DFT results

[r²SCAN] orthorhombic LaScO3, substitutional Hf on the Sc site, substitution level 1/8: length of lattice vector a = 5.809 Å, lattice constant b = 8.104 Å, lattice parameter c = 5.697 Å, average bond length at the dopant site (6 nearest neighbors) = 2.087 Å, ΔV_atom/V_atom = 0.660 %
[GGA-PBEsol] KNCO (R3m): cell volume per atom = 19.7 Å3/atom